{"compound": "CaZn2O3", "space_group": "Cmc2_1", "method": "strained cells' stresses (r2SCAN)", "longitudinal elastic stiffness given to AMSET [GPa]": 159}
{"compound": "eta-Mo3Mn3C", "method": "r2SCAN, Reuss's bound at 300 K", "r2SCAN Reuss-averaged bulk modulus at 300 K [GPa]": 171.5}
{"compound": "YCu2ScTe4", "space_group": "P2/m", "method": "HSE", "theoretical band gap Eg [eV]": 0.82}
{"compound": "KNaTe", "space_group": "Pnma", "method": "HSE", "theoretical band gap Eg [eV]": 2.82}
{"compound": "La3MoO6", "space_group": "R-3", "method": "r2SCAN+U, with HSE06's ε∞", "highest zone-centre vibrational frequency including the LO shift [cm-1]": 586}
{"compound": "Ce3VO6", "space_group": "R-3", "method": "r²SCAN", "remark": "without scattering by electrons or spins", "lattice thermal conductivity along the a axis at 300 K from the Boltzmann transport equation with r2SCAN [W/m·K]": 5.67, "r2SCAN lattice thermal conductivity κL in the b direction at 300 K from the phonon Boltzmann equation [W/m·K]": 5.67, "lattice thermal conductivity along [001] at 300 K obtained by solving the BTE with r2SCAN force constants [W/m·K]": 4.23, "isotopically pure average lattice thermal conductivity at 300 K (r2SCAN, BTE) [W/m·K]": 5.20, "lattice thermal conductivity along the most conductive direction at 300 K (BTE, r2SCAN) [W/m·K]": 5.67}
{"compound": "CdZnGe2P4", "space_group": "I-4", "method": "HSE", "theoretical minimum direct energy gap [eV]": 1.89, "density ρ [g/cc]": 4.36, "signed distance to the hull of all other phases (positive above) [meV/atom]": 10}
{"compound": "GdTaB4(11-24) surface", "space_group": "P6/mmm", "method": "r²SCAN", "γ_surf [J/m^2]": 2.51}
{"compound": "GaSiO3", "space_group": "C2/c", "method": "r2SCAN+rVV10", "modulus of rigidity [GPa]": 65, "E-modulus [GPa]": 168}
{"compound": "BaGa4O7", "space_group": "C2/c", "system": "temperature: 300", "method": "r²SCAN", "lattice thermal conductivity along [001] at 300 K obtained by solving the BTE with r2SCAN force constants [W/m·K]": 6.18}
{"compound": "SrBi4Ti4O15", "space_group": "Cmcm", "system": "(311) surface", "method": "r²SCAN", "remark": "perhaps lowered by a distortion", "γ_surf [J/m^2]": 0.86}
{"compound": "silicon dicarbodiimide (Si(CN2)2)", "space_group": "Pn-3m", "method": "r²SCAN", "E_form [eV/atom]": -0.21}
{"compound": "TiRhSi", "space_group": "Pnma", "system": "(013) surface", "method": "r²SCAN", "γ_surf [J/m^2]": 2.30}
{"compound": "CaAg2O4", "space_group": "I4_1/a", "method": "r2SCAN+rVV10", "average volume per atom [A^3/atom]": 12.5}
{"compound": "LaCoAl4", "space_group": "Pmma", "method": "anisotropic Eliashberg theory in r2SCAN", "anisotropic Eliashberg Tc (r2SCAN, with any spin-orbit correction) [K]": 0.0}
{"compound": "Ba3Lu4O9", "space_group": "R32", "method": "r2SCAN with the gap of HSE06, with independent particles", "largest principal value of the long-wavelength refractive index n∞": 1.98, "oscillator energy in the single-oscillator model of refractive index dispersion [eV]": 9.4}